Within DFT-PBEsol, zinc-blende CdS (110) (No. 216) (film thickness 8.2 Å) is found to have a conduction band minimum below the vacuum level of 4.34 eV. As measured, CdS (P63mc) has an electron affinity of 4.5 eV.
The (100) surface of ThSiO4 (I41/amd) (10.7 Å film) was studied in DFT (LDA), where its conduction band minimum below the vacuum level equals 2.90 eV.
Within DFT-PBEsol, ScIn2AlN4 (010) (No. 8) (film thickness 6.8 Å) is found to have a conduction band minimum below the vacuum level of 3.61 eV.
Within WC, rock-salt CsCl (110) (No. 225) (film thickness 7.5 Å) is found to have a conduction band minimum below the vacuum level of 0.60 eV.
Within DFT-PBEsol, the (0001) surface of beta-Si3N4 (P63/m) (4.4 Å film) is found to have a conduction band minimum below the vacuum level of 4.77 eV. When Si3N4 (amorphous) is measured, the electron affinity is 2.1 eV.
A sheet of ScSb3Se2Te4 was studied in WC (remark: doubtful), where its conduction band minimum below the vacuum level equals 4.13 eV.
A neutral missing Se atom (VSe) (3-fold site) in a sheet of Sb2Se2Te (+1.5% in-plane biaxial strain, 35-atom supercell) was studied in revPBE (remark: doubtful), where its conduction band minimum below the vacuum level equals 4.02 eV.
Within PBEsol+D3, In2AlPAs2 (11-20) (No. 156) (film thickness 6.3 Å) is found to have a conduction band minimum below the vacuum level of 4.61 eV.